DFT results

Compound & System & Method & Result \\
\hline
aqueous-phase [MoF$_{6}$(OH)]− & capped octahedral, singlet & ωB97M-V/SMD//B3LYP-D4 with no outer waters & lowest Mo–F bond order (Wiberg) 0.61; largest Wiberg index of any bond between molybdenum and fluorine 0.69; Mo–hydroxido Wiberg BO 1.04 \\
aqueous-phase [MoO$_{2}$F$_{2}$(OH)]− & distorted trigonal bipyramidal, singlet & ωB97M-V/SMD//B3LYP-D4 with no outer waters & lowest Mo–F bond order (Wiberg) 0.49; largest Wiberg index of any bond between molybdenum and fluorine 0.52; Wiberg bond order, Mo–oxo (minimum) 1.68; highest Wiberg bond index between molybdenum and an oxo oxygen 1.71; Mo–hydroxido Wiberg BO 0.73 \\
aqueous-phase [MoOF$_{5}$]− & octahedral, singlet & ωB97M-V/SMD//B3LYP-D4 with no outer waters & lowest Mo–F bond order (Wiberg) 0.44; largest Wiberg index of any bond between molybdenum and fluorine 0.67; Mo–O(oxo) Wiberg bond order 1.90 \\